Simulation summary

When TiPtSr2O6 (I4/m) is calculated with r2SCAN, the ΔHf is -2.59 eV/atom. We ran r2SCAN on TiZrSr2O6 (P2_1/c) and found that its mean atomic volume is 12.9 Å^3/atom.